Computed values

(100) spinel Co2CdO4 surface, nonmagnetic calculation by r2SCAN+U -> surface energy 1.69 J/m²
(101) tetragonal Ga2Fe5Si surface (#123) by r2SCAN -> surface energy 1.71 J/m²
(10-11) rhombohedral Sn2Cd15Sr2 surface (#166) by r2SCAN -> surface energy 0.61 J/m²
SrPt5 (P6/mmm), (20-21) surface by r2SCAN+rVV10 -> surface energy 1.89 J/m²
(011) monoclinic Pt5Ge surface (#12) by r2SCAN -> surface energy 1.57 J/m²
Sc6TeSe2 (P21/c), (011) surface by r2SCAN -> surface energy 0.80 J/m²
(10-17) rhombohedral Ca2AsI surface (#166) by r2SCAN+rVV10 -> surface energy 0.54 J/m²
CuCoS4 (P21/c), (010) surface by r2SCAN -> surface energy 0.39 J/m²
(001) monoclinic Cr2MnK2Se6 surface (#12) by r2SCAN (remark: may be polar) -> surface energy 0.76 J/m²
(10-10) hexagonal NbCrBa2O6 surface (#194) by r2SCAN+U -> surface energy 1.28 J/m²
(100) orthorhombic ordered CdSe0.75S0.25 surface (#31) by r2SCAN+rVV10 -> surface energy 0.46 J/m²
(111) cubic Co6Pa2B surface (#225) by r2SCAN -> surface energy 1.89 J/m²
(100) B2 AlRu surface (#221) by r2SCAN -> surface energy 2.80 J/m²
(01-18) rhombohedral BiAlCdTe surface (#160) by PBEsol -> surface energy 0.37 J/m²
(201) tetragonal Nb5Sr2O9 surface (#123) by r2SCAN -> surface energy 1.45 J/m²
(211) tetragonal double perovskite GaSr2SbO6 surface by r2SCAN (remark: may be polar) -> surface energy 1.43 J/m²
(01-18) rhombohedral BiYSe3 surface (#160) by r2SCAN -> surface energy 0.41 J/m²
Hg5O4Br2 (Ibam), (110) surface by r2SCAN -> surface energy 0.32 J/m²
FeCo3B4 (Pm), (012) surface by r2SCAN -> surface energy 2.22 J/m²
SrLa2Ga6 (P6/mmm), (11-26) surface by r2SCAN -> surface energy 1.09 J/m²
Pd3Se8 (R-3), (12-32) surface by r2SCAN -> surface energy 0.38 J/m²
(110) cubic CdBa surface (#221) by r2SCAN -> surface energy 0.46 J/m²
(153) orthorhombic ZnCd2Ba6 surface (#69) by r2SCAN -> surface energy 0.41 J/m²
(112) CuAu-I ordered In0.5Ga0.5As surface by r2SCAN -> surface energy 0.61 J/m²
Y3CuAl3Si2 (P-62m), (21-30) surface by r2SCAN -> surface energy 1.29 J/m²
(01-2) triclinic SnZnGeAsP surface (#1) by r2SCAN (remark: may be polar) -> surface energy 0.58 J/m²
(100) orthorhombic ZnHg2S3 surface (#36) by r2SCAN -> surface energy 0.23 J/m²
(015) orthorhombic Mn2TaB4 surface (#71) by r2SCAN -> surface energy 2.70 J/m²
Ta2O5 (C2), (22-1) surface by r2SCAN (remark: perhaps lowered by a distortion) -> surface energy 0.39 J/m²
CaGa2S4 (Fddd), (113) surface by r2SCAN -> surface energy 0.51 J/m²
Ag2HgSiS4 (I-42m), (110) surface by r2SCAN -> surface energy 0.39 J/m²
(021) orthorhombic In2Ba2Se5 surface (#61) by r2SCAN (remark: perhaps lowered by a distortion) -> surface energy 0.47 J/m²